Computed values

formula; space group; system; method; remark; result
α-Al2O3; R-3c; vacancy–Y defect pair (V_{O}–Y_{Al}), charge 0, atom: O with 3 Al at 1.83 to 1.93 Å and 1 Y at 2.44 Å, 2.4 Å from the defect; DFT (r2SCAN); the vacancy's electrons may be shared out unevenly; "ground-state partial charge on oxygen from Bader analysis -1.64 e; Bader charge difference Δq of O (defective minus pristine crystal) 0.03 e"
aqueous [WOCl2(OH)2(H2O)]⁻/[WCl2(OH)4]²⁻ couple; -; -; PBE0-D3(BJ)/SMD//B3LYP-D4 with no outer waters and a literature proton hydration energy; "the same calculation in ωB97M-V/SMD missed its lab check; the method's mean absolute error on like measurements is 0.38 V"; E⁰ vs. standard hydrogen electrode -1.36 V